Calculated properties

We ran r2SCAN+rVV10 on monoclinic TlRaVS4 (space group No. 11) and found that its mean Bader charge (Tl) is 0.69 e, its mean Bader charge (Ra) is 1.54 e, its mean Bader charge (V) is 1.59 e and its mean Bader charge (S) is -0.95 e.
We ran HSE06+SOC on rhombohedral Ca3Bi2Te6 (space group No. 166) and found that its electron mass in the lightest direction is 0.13 m_e, its electron mass in the heaviest direction is 2.1 m_e, its electron density of states mass is 0.21 m_e, its effective density of conduction states at 300 K is 2.3e+18 per cm³, its hole mass is 0.32 m_e and its hole mass in the lightest direction is 0.21 m_e.